Ti3AuN in #221, +3% biaxial strain in the (001) plane, other dimensions held; HSE06; calculated band gap: 0.00 eV
CdHgSe2 in #8, +0.75% biaxial strain in the (001) plane; HSE06; calculated band gap: 0.64 eV
1T-SnS2, +2.4% uniaxial strain along [11-20]; HSE06+D3(BJ); calculated band gap: 1.96 eV; vs expt.: unstrained SnS2 (hexagonal, P-3m1): band gap 2.3 eV
AsPO4 in Cmcm; GW (G0W0 from PBEsol); calculated band gap: 5.70 eV
Mg2ZnO3 in P-6m2; AM05; calculated band gap: 1.91 eV
Ga2Al2BAs5 in #160; HSE06; calculated band gap: 0.78 eV
PdNi3Si4 in Amm2, -2% biaxial strain in the (100) plane; vdW-DF-cx; calculated band gap: 0.00 eV
PdPbF6 in R-3m; PBEsol0; calculated band gap: 3.87 eV